Calculated properties

crystal	case	functional	quadrupole coupling eQVzz/h of ²⁵Mg [MHz]	net spin on the atom (in its Voronoi cell) [electrons]
magnesium monoxide	defect pair of the hydrogen interstitial and a titanium atom occupying a magnesium lattice site, charge 0, spin 1/2, about Cs symmetry, nucleus: Mg with 1 H at 1.84 Å and 6 O at 2.09 to 2.26 Å, 2.87 Å from the atom with the most spin, mean of 2 alike	r²SCAN on HSE06 geometries	-3.16	0.004